Simulation summary

Crystal	Symmetry	Functional	Remark	net spin moment [μB per atom]
InAlTe3	Cc, #9	r2SCAN meta-GGA	-	0.00
La2Pd5Cu5	Cmmm, #65	r2SCAN meta-GGA	-	0.00
CaNi3P2	C2/m	r2SCAN meta-GGA	-	0.00
CaHf(BO3)2	R-3, #148	DFT-LDA	-	0.00
ordered CsSe0.5S0.5	Imm2, #44	r2SCAN+rVV10	-	0.00
Ca7ZnIn16O32	P-43m, #215	r2SCANh	-	0.00
Ca2Pd3Al	R-3m, #166	GGA-PBEsol	-	0.00
LaAl5	Cmcm, #63	r2SCAN meta-GGA	-	0.00
Sr8Ta15AsO48	P1, #1	r2SCANh	-	0.00
PrOBr	P4/nmm, #129	r2SCAN+rVV10	4f moments left out	0.00
ZrTi2N4	Pnma, #62	r2SCAN meta-GGA	-	0.00
TaRu4Ga3	I4/mmm, #139	r2SCAN meta-GGA	-	0.00
Na2Zn2Se3	C2/c, #15	r2SCAN meta-GGA	-	0.00
Co8MnRh15S32	R-3m, #166	r2SCAN meta-GGA	the magnetic order is undecided	0.07
Li2CuGa3	C2/c, #15	r2SCAN meta-GGA	-	0.00
pyrochlore Tb2Hf2O7	-	r2SCAN meta-GGA	4f moments left out	0.00